Computed values

When monoclinic germane (space group No. 15) (under an applied pressure of 8 GPa) is calculated with r²SCAN+rVV10, the calculated minimum vertical band gap is 5.314 eV.
We ran r2SCAN on tetragonal BeZn₄S₅ (space group No. 119) and found that its calculated minimum vertical band gap is 3.099 eV.